Within r2SCAN, Al3Sn2F17 (space group Cm) (remark: the crystal is unstable) is found to have a reaction energy for F$_2$ evolution of 4.46 eV per molecule.

Within r²SCAN+rVV10, Pb2S (space group C2/m) is found to have a net magnetic moment μ of 0.00 μ_B/atom.